Simulation summary

initially bare Al(111), after adsorbing 3.6 Cl per nm², 0.83 nm² cell
functional: r²SCAN+rVV10
remark: a rebuilt layer, which a real surface needn't reach
mean Bader charge before the modification (lifted surface Al bonded to 3 Cl of the added atoms): 0.01 e
mean Bader charge after the modification (lifted surface Al bonded to 3 Cl of the added atoms): 1.58 e
mean length of the intact back bonds to Al before the modification (lifted surface Al bonded to 3 Cl of the added atoms): 2.820 Å
mean length of the intact back bonds to Al after the modification (lifted surface Al bonded to 3 Cl of the added atoms): 2.772 Å

TiN(111), with a full layer of O in the places of the next N, after adsorbing 9.7 F per nm², 0.93 nm² cell
functional: r²SCAN+rVV10
remark: a rebuilt layer, which a real surface needn't reach
mean Bader charge before the modification (lifted surface Ti bonded to 3 F of the added atoms): 2.09 e
mean Bader charge after the modification (lifted surface Ti bonded to 3 F of the added atoms): 2.42 e
mean length of the intact back bonds to O before the modification (lifted surface Ti bonded to 3 F of the added atoms): 1.957 Å
mean length of the intact back bonds to O after the modification (lifted surface Ti bonded to 3 F of the added atoms): 1.981 Å

rearranged OH-terminated amorphous Al2O3 after adsorption of 3.6 HF/nm², 1.11 nm² supercell
functional: r²SCAN+rVV10
remark: a rebuilt layer, which a real surface needn't reach; one patch of a glass that a learned potential made
mean Bader charge before the modification (surface Al bonded to 1 F of the added atoms): 2.59 e
mean Bader charge after the modification (surface Al bonded to 1 F of the added atoms): 2.60 e
mean length of the intact back bonds to O before the modification (surface Al bonded to 1 F of the added atoms): 1.875 Å
mean length of the intact back bonds to O after the modification (surface Al bonded to 1 F of the added atoms): 1.882 Å

originally adsorbate-free bixbyite In2O3(111) following oxygen-to-bromine exchange (5.1 O removed per nm², 2 Br added per O removed), 1.78 nm² supercell
functional: r²SCAN+rVV10
remark: a rebuilt layer, which a real surface needn't reach
mean Bader charge before the modification (lifted surface In bonded to 2 Br of the added atoms): 1.89 e
mean Bader charge after the modification (lifted surface In bonded to 2 Br of the added atoms): 1.68 e

2×1 dimer-reconstructed (100) face of Si0.5Ge0.5, with one H bonded to each dimer atom, once it has adsorbed 13.1 × 10¹⁴ O cm⁻², 1.23 nm² supercell
functional: r²SCAN+rVV10
remark: a rebuilt layer, which a real surface needn't reach; one random arrangement of the alloy
mean Bader charge before the modification (lifted surface Si bonded to 3 O of the added atoms): 0.09 e
mean Bader charge after the modification (lifted surface Si bonded to 3 O of the added atoms): 2.68 e
mean length of the intact back bonds to Ge before the modification (lifted surface Si bonded to 3 O of the added atoms): 2.407 Å
mean length of the intact back bonds to Ge after the modification (lifted surface Si bonded to 3 O of the added atoms): 2.400 Å

AlN(10-10), with one OH on each top Al and one H on each top N, after adsorbing 4.3 HF per nm², 0.93 nm² cell
functional: r²SCAN+rVV10
remark: a rebuilt layer, which a real surface needn't reach; the starting surface has a lower form
mean Bader charge before the modification (lifted surface N bonded to 1 H of the added atoms): -2.09 e
mean Bader charge after the modification (lifted surface N bonded to 1 H of the added atoms): -1.29 e
mean length of the intact back bonds to Al before the modification (lifted surface N bonded to 1 H of the added atoms): 1.897 Å
mean length of the intact back bonds to Al after the modification (lifted surface N bonded to 1 H of the added atoms): 1.909 Å

Si(110), with one H on each top Si atom, after adsorbing 1.6 HF per nm², 1.25 nm² cell
functional: r²SCAN+rVV10
remark: a rebuilt layer, which a real surface needn't reach
mean Bader charge before the modification (surface Si bonded to 1 H of the added atoms): 0.33 e
mean Bader charge after the modification (surface Si bonded to 1 H of the added atoms): 1.03 e
mean length of the intact back bonds to Si before the modification (surface Si bonded to 1 H of the added atoms): 2.350 Å
mean length of the intact back bonds to Si after the modification (surface Si bonded to 1 H of the added atoms): 2.343 Å

initially bare monoclinic HfO2 (-111) surface at a HF coverage of 6.9 nm⁻², 1.31 nm² supercell
functional: r²SCAN+rVV10
remark: a rebuilt layer, which a real surface needn't reach
mean Bader charge before the modification (surface O bonded to 1 H of the added atoms): -1.39 e
mean Bader charge after the modification (surface O bonded to 1 H of the added atoms): -1.33 e
mean length of the intact back bonds to Hf before the modification (surface O bonded to 1 H of the added atoms): 2.196 Å
mean length of the intact back bonds to Hf after the modification (surface O bonded to 1 H of the added atoms): 2.268 Å

rearranged OH-terminated amorphous SiO2 after adsorption of 5.5 HCl/nm², 1.45 nm² supercell
functional: r²SCAN+rVV10
remark: a rebuilt layer, which a real surface needn't reach; one patch of a glass that a learned potential made
mean Bader charge before the modification (surface Si bonded to 1 Cl of the added atoms): 3.35 e
mean Bader charge after the modification (surface Si bonded to 1 Cl of the added atoms): 3.29 e
mean length of the intact back bonds to O before the modification (surface Si bonded to 1 Cl of the added atoms): 1.633 Å
mean length of the intact back bonds to O after the modification (surface Si bonded to 1 Cl of the added atoms): 1.615 Å

I-covered Cu(111) at a coverage of 4.6 I atoms/nm², starting from the clean surface, 0.66 nm² supercell
functional: r²SCAN+rVV10
mean Bader charge before the modification (surface Cu bonded to 1 I of the added atoms): -0.03 e
mean Bader charge after the modification (surface Cu bonded to 1 I of the added atoms): 0.07 e
mean length of the intact back bonds to Cu before the modification (surface Cu bonded to 1 I of the added atoms): 2.513 Å
mean length of the intact back bonds to Cu after the modification (surface Cu bonded to 1 I of the added atoms): 2.519 Å

O-covered Ru(10-10) at a coverage of 8.7 O atoms/nm², starting from the clean surface, 0.92 nm² supercell
functional: r²SCAN+rVV10
remark: r2SCAN+rVV10's magnetism here may be an artefact
mean Bader charge before the modification (surface Ru bonded to 1 O of the added atoms): -0.03 e
mean Bader charge after the modification (surface Ru bonded to 1 O of the added atoms): 0.26 e
mean length of the intact back bonds to Ru before the modification (surface Ru bonded to 1 O of the added atoms): 2.642 Å
mean length of the intact back bonds to Ru after the modification (surface Ru bonded to 1 O of the added atoms): 2.648 Å

bare RuAl(110) following chlorine adsorption, 4.0 × 10¹⁴ cm⁻² Cl added, 1.00 nm² supercell
functional: r²SCAN+rVV10
remark: r2SCAN+rVV10's magnetism here may be an artefact
mean Bader charge before the modification (surface Ru bonded to 1 Cl of the added atoms): -1.83 e
mean Bader charge after the modification (surface Ru bonded to 1 Cl of the added atoms): -1.58 e
mean length of the intact back bonds to Al before the modification (surface Ru bonded to 1 Cl of the added atoms): 2.577 Å
mean length of the intact back bonds to Al after the modification (surface Ru bonded to 1 Cl of the added atoms): 2.590 Å

rearranged model of amorphous InGaZnO4 with OH termination in which bromine replaces 3.4 OH groups per square nanometer, 1.16 nm² supercell
functional: r²SCAN+rVV10
remark: a rebuilt layer, which a real surface needn't reach; one patch of a glass that a learned potential made
mean Bader charge before the modification (surface In bonded to 1 Br of the added atoms): 1.98 e
mean Bader charge after the modification (surface In bonded to 1 Br of the added atoms): 1.88 e
mean length of the intact back bonds to O before the modification (surface In bonded to 1 Br of the added atoms): 2.201 Å
mean length of the intact back bonds to O after the modification (surface In bonded to 1 Br of the added atoms): 2.137 Å

initially bare rutile TiO2(110), after replacing 2.6 O per nm² by 2 Cl each, 1.15 nm² cell
functional: r²SCAN+rVV10
remark: a rebuilt layer, which a real surface needn't reach; sensitive to the slab's thickness
mean Bader charge before the modification (surface Ti bonded to 1 Cl of the added atoms): 2.33 e
mean Bader charge after the modification (surface Ti bonded to 1 Cl of the added atoms): 2.30 e
mean length of the intact back bonds to O before the modification (surface Ti bonded to 1 Cl of the added atoms): 1.973 Å
mean length of the intact back bonds to O after the modification (surface Ti bonded to 1 Cl of the added atoms): 1.969 Å

initially bare β-Si3N4(10-10), after replacing 6.0 N per nm² by 3 F each, 1.32 nm² cell
functional: r²SCAN+rVV10
remark: a rebuilt layer, which a real surface needn't reach
mean Bader charge before the modification (surface Si bonded to 2 F of the added atoms): 3.12 e
mean Bader charge after the modification (surface Si bonded to 2 F of the added atoms): 3.31 e

initially bare CoSi2(111), ending in a Si-Co-Si trilayer, after adsorbing 3.6 H per nm², 1.10 nm² supercell
functional: r²SCAN+rVV10
mean Bader charge before the modification (surface Co bonded to 1 H of the added atoms): -1.02 e
mean Bader charge after the modification (surface Co bonded to 1 H of the added atoms): -0.84 e
mean length of the intact back bonds to Si before the modification (surface Co bonded to 1 H of the added atoms): 2.287 Å
mean length of the intact back bonds to Si after the modification (surface Co bonded to 1 H of the added atoms): 2.315 Å

initially bare rutile SnO2(110), after replacing 2.3 O per nm² by 2 Cl each, 1.29 nm² cell
functional: r²SCAN+rVV10
remark: sensitive to the slab's thickness
mean Bader charge before the modification (surface Sn bonded to 1 Cl of the added atoms): 2.55 e
mean Bader charge after the modification (surface Sn bonded to 1 Cl of the added atoms): 2.53 e
mean length of the intact back bonds to O before the modification (surface Sn bonded to 1 Cl of the added atoms): 2.081 Å
mean length of the intact back bonds to O after the modification (surface Sn bonded to 1 Cl of the added atoms): 2.068 Å

a rearranged form of bare β-Ga2O3(010), after replacing 2.9 O per nm² by 2 F each, 1.37 nm² cell
functional: r²SCAN+rVV10
remark: a rebuilt layer, which a real surface needn't reach
mean Bader charge before the modification (surface Ga bonded to 2 F of the added atoms): 1.93 e
mean Bader charge after the modification (surface Ga bonded to 2 F of the added atoms): 2.08 e
mean length of the intact back bonds to O before the modification (surface Ga bonded to 2 F of the added atoms): 1.881 Å
mean length of the intact back bonds to O after the modification (surface Ga bonded to 2 F of the added atoms): 1.947 Å

rearranged surface-fluorinated wz-ZnO(10-10) slab bearing F, with HF adsorbed at an areal density of 6.0 nm⁻², 1.34 nm² supercell
functional: r²SCAN+rVV10
remark: a rebuilt layer, which a real surface needn't reach
mean Bader charge before the modification (surface Zn bonded to 1 F of the added atoms): 1.38 e
mean Bader charge after the modification (surface Zn bonded to 1 F of the added atoms): 1.43 e
mean length of the intact back bonds to F, O before the modification (surface Zn bonded to 1 F of the added atoms): 2.019 Å
mean length of the intact back bonds to F, O after the modification (surface Zn bonded to 1 F of the added atoms): 2.056 Å

hydroxylated m-ZrO2(-111) (4.5 bridging OH/nm²) after adsorption of 6.0 HF/nm², 1.33 nm² supercell
functional: r²SCAN+rVV10
remark: a rebuilt layer, which a real surface needn't reach
mean Bader charge before the modification (lifted surface O bonded to 2 H of the added atoms): -1.35 e
mean Bader charge after the modification (lifted surface O bonded to 2 H of the added atoms): -1.22 e
mean length of the intact back bonds to Zr before the modification (lifted surface O bonded to 2 H of the added atoms): 2.266 Å
mean length of the intact back bonds to Zr after the modification (lifted surface O bonded to 2 H of the added atoms): 2.338 Å

H-covered Pd(111) at a coverage of 11.4 H atoms/nm², starting from the clean surface, 0.79 nm² supercell
functional: r²SCAN+rVV10
remark: r2SCAN+rVV10's magnetism here may be an artefact
mean Bader charge before the modification (surface Pd bonded to 2 H of the added atoms): -0.04 e
mean Bader charge after the modification (surface Pd bonded to 2 H of the added atoms): 0.05 e
mean length of the intact back bonds to Pd before the modification (surface Pd bonded to 2 H of the added atoms): 2.754 Å
mean length of the intact back bonds to Pd after the modification (surface Pd bonded to 2 H of the added atoms): 2.759 Å

initially clean Ge(100)-p(2×2) with buckled dimers after adsorption of 15.6 F atoms per nm², 1.28 nm² supercell
functional: r²SCAN+rVV10
remark: a rebuilt layer, which a real surface needn't reach
mean Bader charge before the modification (surface Ge bonded to 2 F of the added atoms): 0.07 e
mean Bader charge after the modification (surface Ge bonded to 2 F of the added atoms): 1.36 e
mean length of the intact back bonds to Ge before the modification (surface Ge bonded to 2 F of the added atoms): 2.484 Å
mean length of the intact back bonds to Ge after the modification (surface Ge bonded to 2 F of the added atoms): 2.419 Å

a rearranged form of hydroxylated hexagonal La2O3(0001), with OH, after adsorbing 1.7 HCl per nm², 1.20 nm² cell
functional: r²SCAN+rVV10
remark: a rebuilt layer, which a real surface needn't reach
mean Bader charge before the modification (surface La bonded to 1 Cl of the added atoms): 2.12 e
mean Bader charge after the modification (surface La bonded to 1 Cl of the added atoms): 2.16 e
mean length of the intact back bonds to O before the modification (surface La bonded to 1 Cl of the added atoms): 2.497 Å
mean length of the intact back bonds to O after the modification (surface La bonded to 1 Cl of the added atoms): 2.505 Å

hydroxylated MgO(111) with 13.1 bridging OH/nm², plus 2.2 adsorbed HF/nm², 0.92 nm² supercell
functional: r²SCAN+rVV10
remark: a rebuilt layer, which a real surface needn't reach
mean Bader charge before the modification (lifted surface O bonded to 1 H of the added atoms): -1.43 e
mean Bader charge after the modification (lifted surface O bonded to 1 H of the added atoms): -1.22 e